Task: estimate the LDA (VWN) result for MoFe2B4 (Immm).
Answer: net magnetic moment 0.18 μB per atom

Q: What does r²SCAN+rVV10 give for BiNiO$_2$S (P4mm, #99)?
A: The net magnetic moment is 0.28 μB per atom.